DFT results

| Compound | Symmetry | Functional | Result |
|---|---|---|---|
| MnAlSi | P4/nmm | Meep, on r2SCAN+rVV10 with the gap of HSE06 | wire-grid extinction ratio at 365 nm 33.6 dB; wire-grid transmittance at 365 nm 46 % |
| orthorhombic Co2 F2 O3 Te1 | Pnma | r2SCAN+U | bulk modulus 81 GPa |